First-principles data

With PBEsol, we obtain for Hf₂NNbTi (P4/mmm) a density of states within about 0.2 eV of the Fermi level of 0.654 states/eV per atom, a shear modulus (Hill average) of 91.38 GPa, a Young's modulus (Hill average) of 233.9 GPa, an elastic constant C11 of 289.2 GPa, an elastic constant C12 of 112.3 GPa and an elastic constant C13 of 128.1 GPa.

Calculations on LaPd₂Zr (P4/mmm) with LDA yield a density of states within about 0.2 eV of the Fermi level of 1.034 states/eV per atom.